Computed values

ordered NbPSe0.75S0.25 (C2) / SevenNet-0 (machine-learned potential) / bulk modulus 114 GPa
K6Au2Si3Ge5 (Pm) / PET-MAD-S 1.6 (machine-learned potential) / bulk modulus 22 GPa
ordered Sn0.5Si0.5O2 (P2_1) / rigid-ion Morse (force field) (remark: doubtful: it relaxed to a cell whose proportions differ from the given one's by over 8%) / bulk modulus 23 GPa
Ta (tantalum) (Im-3m) / LDA / bulk modulus 231 GPa; vs observed: bulk modulus 191 GPa (bcc)
ZrMoTe8 (P422) / PET-OMat-S (machine-learned potential) / bulk modulus 26 GPa
MnFePtGa (F-43m) / MACE-MPA-0 (machine-learned potential) / bulk modulus 165 GPa
Ti3Co3GeSi2 (P-62m) / MACE-MPA-0 (machine-learned potential) / bulk modulus 182 GPa
NiTiCl6 (R3) / MACE-MPA-0+D3(BJ) (machine-learned potential) / bulk modulus 17 GPa
Cu (Fm-3m) / PET-OMat-S (machine-learned potential) / bulk modulus 145 GPa; vs observed: bulk modulus 140 GPa (fcc)
CsRbPtCl3Br3 (R3m) / GGA-PBE / bulk modulus 9 GPa
Si3C2Ge (P3m1) / GGA-PBEsol / bulk modulus 126 GPa
Ti4Al3Si5 (Cm) / MACE-MPA-0 (machine-learned potential) / bulk modulus 129 GPa
In2AlBP4 (Cm) / r²SCAN / bulk modulus 83 GPa
In3Al2GaN6 (C2/m) / r²SCAN / bulk modulus 219 GPa
Y2Hf2ZrTi3 (Fmm2) / PET-OMat-S (machine-learned potential) / bulk modulus 69 GPa
Zn2Al3CrS8 (R-3m) / GGA-PBE / bulk modulus 86 GPa
Pd6SiGe2 (P-6) / PET-OMat-S (machine-learned potential) / bulk modulus 144 GPa
ScCu2N2I (P-6m2) / GGA-PBEsol / bulk modulus 111 GPa
half-Heusler ScPdSb (F-43m) / r²SCAN / bulk modulus 109 GPa
Rb2AgSb (Cmcm) / GGA-PBEsol / bulk modulus 17 GPa
YCoO3 (yttrium cobaltite) (R-3c) / GGA-PBE / bulk modulus 198 GPa
ordered Ta0.5Nb0.5N (Pc) / SevenNet-0 (machine-learned potential) / bulk modulus 324 GPa
ScAl2In3N6 (P2/m) / PET-OMat-S (machine-learned potential) / bulk modulus 182 GPa
K8Se3S (Pm-3m) / GGA-PBE / bulk modulus 16 GPa
WO3 (Cmcm) / r²SCAN / bulk modulus 159 GPa; vs observed: WO3 (P21/c): bulk modulus 27 GPa
TaNbN (P3m1) / MACE-MPA-0 (machine-learned potential) / bulk modulus 268 GPa
IrPd2NiGe2 (P-4m2) / PET-OMat-S (machine-learned potential) / bulk modulus 161 GPa
Sb2SSeTe (R3m) / PBE+D3(BJ) / bulk modulus 39 GPa
ordered In0.25Ga0.75Sb0.25P0.75 (R3m) / r²SCAN / bulk modulus 71 GPa
Nb3WC4 (Pm-3m) / GGA-PBEsol / bulk modulus 338 GPa
Ta4Si3C (Pm-3m) / MACE-MPA-0 (machine-learned potential) / bulk modulus 189 GPa
BPS2O2 (C2) / GGA-PBEsol / bulk modulus 50 GPa